{"compound": "ruthenium metal", "space_group": "R-3m", "method": "BEEF-vdW", "density of states N(E) averaged over approximately EF ± 0.2 eV [states/eV per atom]": 0.952, "⟨vF⟩ [10⁵ m/s]": 5.124}
{"compound": "TaWSi3C5", "space_group": "P3m1", "method": "DFT-PBEsol", "density of states N(E) averaged over approximately EF ± 0.2 eV [states/eV per atom]": 0.239}
{"compound": "niobium monosulfide", "space_group": "P-6m2", "system": "-1% biaxial strain in the (10-10) plane", "method": "DFT (LDA)", "density of states N(E) averaged over approximately EF ± 0.2 eV [states/eV per atom]": 0.612, "⟨vF⟩ [10⁵ m/s]": 5.681}
{"compound": "TiCuB", "space_group": "Cmcm", "method": "LAK", "density of states N(E) averaged over approximately EF ± 0.2 eV [states/eV per atom]": 0.329}